tetragonal copper beryllium oxide Cu₂Be₇O₉ [P4̄b2] by r2SCAN+U → theoretical density 4.15 g cm⁻³, energy above the lowest-energy combination of other phases 48 meV/atom